Simulation summary

At the r2SCAN level, WFe [Pm-3m] shows a density of 14.60 g/cm³, an energy above competing phases of 243 meV/atom, a cohesive energy of 6.07 eV/atom and a states at Fermi level of 0.48 per eV per atom. At the r²SCAN+U level, Ru2VO5 [C2/c] shows a density of 6.63 g/cm³, an energy above competing phases of 83 meV/atom and a states at Fermi level of 0.14 per eV per atom. According to r2SCAN, Ba4PtIr2O12 [C2/m] has a density of 8.33 g/cm³ and a cohesive energy of 5.08 eV/atom. At the r2SCAN level, Sr2YFe3O8 [P4/mmm] shows a density of 5.38 g/cm³, an energy above competing phases of -12 meV/atom and a cohesive energy of 5.72 eV/atom. At the r²SCAN+rVV10 level, NbVO4F2 [P1] shows a density of 4.04 g/cm³ and an energy above competing phases of 14 meV/atom. According to r2SCAN, Sc2NbO5 [P-1] has a density of 4.60 g/cm³, an energy above competing phases of 86 meV/atom and a cohesive energy of 6.98 eV/atom. At the r2SCAN level, Ir4GaAl2 [I4/mmm] shows a density of 15.44 g/cm³, an energy above competing phases of 81 meV/atom, a cohesive energy of 6.14 eV/atom and a states at Fermi level of 0.32 per eV per atom. At the PBEsol level, Li2Co2Rh2Ga5 [Cmcm] shows a density of 8.10 g/cm³, an energy above competing phases of 50 meV/atom and a states at Fermi level of 0.49 per eV per atom. At the r²SCAN+U+rVV10 level, SnV2O5 [Cc] shows a density of 5.61 g/cm³ and an energy above competing phases of 53 meV/atom. Measurements on BeB2 (hexagonal, P6/mmm) find a density of 2.42 g/cm³ (theoretical density). At the r2SCAN level, BeB2 [F-43m] shows a density of 2.55 g/cm³, an energy above competing phases of 97 meV/atom and a cohesive energy of 5.40 eV/atom. At the r2SCAN level, MgAl3GeN5 [R3m] shows a density of 2.97 g/cm³, an energy above competing phases of 210 meV/atom and a cohesive energy of 5.09 eV/atom. According to r²SCAN+rVV10, Cu3AlP2 [Pmm2] has a density of 5.04 g/cm³, an energy above competing phases of 20 meV/atom, a cohesive energy of 4.15 eV/atom and a states at Fermi level of 0.25 per eV per atom.